GAM gives LaInWO₆ (P312) a volume of 15 Å³ per atom.
LAK predicts that Sn₈GePb₇ (P4̄) (under 0.5 GPa pressure) has a N(E) within ~0.4 eV of EF of 0.148 states/eV per atom.
DFT-HSE06 gives Mg₃Hg₃Se₄Te₂ (P3m1) a volume of 30 Å³ per atom.
HISS gives Fe7Ni3 (C2/m) a N(E) within ~0.2 eV of EF of 0.256 states/eV per atom, a spin polarisation of the electronic states near the Fermi level of -19.80 % and a largest atomic spin magnetic moment of 3.102 μ_B.
rMS-RPBEl predicts that Mo₆SnGa (P4/mmm) has a N(E) within ~0.2 eV of EF of 0.848 states/eV per atom.
DFT-PBEsol gives Ga₆AlN₂As₅ (Cm) (remark: doubtful: the gap is so narrow that the bands may be crossed or inverted) a calculated VBM–CBM gap of 0.1 eV.
DFT-PBEsol gives Ir3Cu5 (P4mm) a ΔEf of 0.2 eV per atom.
DFT-PBEsol predicts that Sc₂GeS₄ (C2/m) has a volume of 21 Å³ per atom.
DFT-r2SCAN gives MgHgPb2As4 (I-4) (-0.5% biaxial strain in the (001) plane) a length of lattice vector a of 6.163 Å, a c of 12.45 Å, a crystallographic density Dx of 6.596 g/cm3, an average distance from each atom to its closest neighbor of 2.647 Å, a minimum distance from As to its nearest neighbors of 2.616 Å and a largest As–ligand distance in the first coordination shell of 2.722 Å.
GFN1-xTB (tight binding) predicts that ZrNbSe₄ (P2/m) (uniaxial strain ε = -3% along [001]) (remark: doubtful: it relaxed to a cell whose proportions differ from the given one's by over 8%) has a N(E) within ~0.2 eV of EF of 1.209 states/eV per atom, a strain energy of 3.607 meV/atom and a uniaxial stress (tension positive) of -1.933 GPa.
DFT-r2SCAN predicts that CaIn₅O₈ (F4̄3m) has a ΔEf of -2.0 eV per atom.
DFT-HSE06 gives Ca2SO (Pmma) a calculated lowest direct bandgap of 2.047 eV.
DFT-PBEsol predicts that Al₃B₃N₄As₂ (P3m1) has a N(E) within ~0.4 eV of EF of 0.113 states/eV per atom.
DFT-PBEsol gives Ca₃ZnO (Pm3̄m) a ΔEf of -1.3 eV per atom.
PET-OMat-S+D3(BJ) (machine-learned potential) gives PbBr₄ (C2/c) (under 8 GPa pressure) a volume of 26 Å³ per atom.
DFT-PBEsol predicts that Fe2PdAl2B2 (Cmmm) has a N(E) within ~0.2 eV of EF of 0.447 states/eV per atom, a spin polarisation of the electronic states near the Fermi level of -0.23 % and a largest atomic spin magnetic moment of 1.000 μ_B.